DFT results

r²SCAN gives the recoil ejection of GeH2 from the surface of (2×1)-reconstructed Si0.5Ge0.5(100) surface with one H bonded to each dimer atom and 2.4 HCl per nm² added afterward (recoil group: whole GeH2, direction: outward normal, Ge-Si bonds to surface: 2, depth of group's Ge below highest atom: 3.18 Å, cell: 1.22 nm², temperature: 0 K) a mean germanium-silicon bond length to the surface before the kick of 2.40 Å, an average length of the Ge-H bonds within the group before the kick of 1.54 Å and an initial net Bader charge of the group of -0.22 e.